Q: What does TASK give for an O vacancy with added H near the interface of amorphous Hf0.5Zr0.5O2 on amorphous SiO2 (0.3 Å into the amorphous Hf0.5Zr0.5O2 from interface 1) (remark: one site in one model; a metastable level in HSE06; the same calculation in HSE06 missed its lab check)?
A: The trap energy ET − EV for the +1/0 transition, with respect to the a-Hf0.5Zr0.5O2 valence band is 4.38 eV.